When interstitial F next to interstitial H in InGaZnO4 (P2/m) (Ga and Zn ordered in rows, charge +1, spin 1/2, about C1 symmetry, nucleus: F with 2 Zn at 1.96 to 1.99 Å, 1 Ga at 2.02 Å and 1 H at 2.08 Å, part of the defect, 4.31 Å from the atom with the most spin) is calculated with HSE06 (remark: a lower, rearranged state exists; in a test radical the isotropic part was over 25% off the all-electron value), the isotropic part of the fluorine-19 hyperfine coupling is 31.8 MHz and the axial component b of the fluorine-19 hyperfine interaction (A∥ = a_iso + 2b) is 27.4 MHz.
When the reaction [C5H7O2]* + Ru(EtCp)2 → EtCp* + [C5H7O2]Ru(EtCp)* (Ru(EtCp)2 = bis(ethylcyclopentadienyl)ruthenium) at a full inhibitor layer of acetylacetone (enol) (bound by Hacac + OH* → C5H7O2* + H2O; 3.6 per nm²), less one molecule per cell, on amorphous Al2O3 with 7.2 OH per nm² (1.11 nm² cell, gas at 10 Pa) is calculated with transition-state theory on ωB97M-V//r2SCAN+rVV10 (remark: not checked against measurements; from a constrained structure, not a true saddle; one patch of a glass that a learned potential made; the final products' energy is unknown; the slab has a lower form; with estimated vibrations), the log10 of the net turnover frequency in s⁻¹ at 150 °C, neglecting competing reactions is -65.5, the log10 of the net turnover frequency in s⁻¹ at 250 °C, neglecting competing reactions is -53.4 and the log10 of the net turnover frequency in s⁻¹ at 350 °C, neglecting competing reactions is -45.2.
When gaseous AsCl is calculated with ωB97M-V//PBE0-D3(BJ), the spin multiplicity of the lowest-energy spin state is 3.
We ran r²SCAN on a Ga atom (bonded to 4 O; 3.03 Å from the defect) at interstitial H (charge -1; as a hydroxyl; nearest metals Ga at 2.5 Å, In at 2.5 Å, Ga at 2.6 Å, Ga at 3.0 Å and Ga at 3.0 Å) in amorphous 2:3:1 indium-gallium-zinc oxide (remark: such values missed their lab check; a learned potential made the glass; it may ionize in a larger cell; metals trap two of the electrons, and in HSE06 such forms are almost never as stable as charge +1) and found that its ⁷¹Ga quadrupole coupling constant (C_Q) is -9.3 MHz and its electric-field-gradient (EFG) asymmetry η is 0.70.
We ran r2SCAN on r2SCAN+rVV10 geometries on one He atom in BPSG (Si28B6P4O75 model, Si:B:P = 14:3:2) (at one cell's lowest site, centred 2.98 Å from the nearest atom of the undisturbed glass, closest contact He to O 2.98 Å) (remark: not checked against measurements; the glass is a bond-switching model) and found that its dissolution energy (referenced to the free gas, negative if favorable) is 0.00 eV.
We ran ωB97M-V//ωB97X-D3(BJ) on the gas-phase dissociative electron attachment e⁻ + FeCpCl(CO)2 → FeCl(CO)2⁻ + Cp (remark: not checked against measurements; the double hybrid and the other functionals disagree; spin-contaminated) and found that its thermochemical threshold at 0 K is 0.81 eV.
When the gas-phase dissociative electron attachment e⁻ + In(C5Me5)Me → In(C5Me5)⁻ + CH3 is calculated with PBE0-D3(BJ)//ωB97X-D3(BJ) (remark: not checked against measurements), the thermochemical threshold at 0 K is 0.46 eV.
When the Te–Hg pair (neutral atoms, isolated) (lowest electronic state found, classical scattering by the repulsive part of the potential, by centre-of-mass energy) is calculated with scalar-relativistic r2SCAN (remark: not checked against measurements), the MTCS at 100 eV is 5.85 Å², the MTCS at 300 eV is 3.91 Å², the MTCS at 1000 eV is 2.29 Å² and the MTCS at 3000 eV is 1.28 Å².